{"compound": "short-circuited TiC(111)/Pca2_1-Hf0.5Zr0.5O2(001)/TiC(111) heterostructure with each electrode terminated by its Ti plane", "system": "8 cation planes thick, ordered alloy, rock-salt TiC strained to fit the film, abrupt single-domain model, polarization counted from cubic fluorite, polarized from bottom to top, with one O moved from the film's outermost layer into the electrode at the bottom interface, one per 79 Å², neutral cell", "method": "r2SCAN+rVV10", "remark": "not checked against measurements; an electrode reconstructed; the defect may be spread over several sites; the film became distorted at an interface", "nearest Zr-to-vacancy distance (relaxed) [Å]": 2.03, "nearest Ti-to-vacancy distance (relaxed) [Å]": 2.08, "nearest O-to-vacancy distance (relaxed) [Å]": 2.73, "nearest C-to-vacancy distance (relaxed) [Å]": 2.78, "distance from the moved O to the nearest Ti after relaxation [Å]": 2.04, "distance from the moved O to the nearest C after relaxation [Å]": 2.96}